formula, case, method, remark, "log10 of the equilibrium fractional coverage by the intact molecule, ignoring reactions (250 °C)"
OH-terminated amorphous SiO₂ (4.1 OH nm⁻²), "bis(tert-butylimido)bis(dimethylamido)molybdenum adsorbed on a full inhibitor layer of butylphosphonic acid (bound by BuPO3H2 + OH* → PC4H10O3* + H2O; 3.4 per nm²), A = 1.45 nm², P = 10 Pa", transition-state theory on r2SCAN+rVV10, not checked against measurements; one patch of a glass that a learned potential made; the slab has a lower form; with estimated vibrations, -7.6